First-principles data

hydroxyl-covered monoclinic HfO2(-111) with OH densities of 2.3 nm⁻² (terminal) and 2.3 nm⁻² (bridging), surface Hf atom (bonded to 6 O, and to O of the adsorbate; 1.7 Å below the adsorbate-free surface's top heavy atom) beside adsorbed atomic O, at a coverage of 0.76/nm²; HSE06 ΔSCF on r²SCAN+rVV10 geometries (remark: its lab check passed, but had no case like this; its calibration, in a metal, may not carry over; less sure for a transition metal in a compound); Hf 4f7/2 BE (vs. E_vac of the adsorbate-free surface, one-point calibration to experiment): 21.38 eV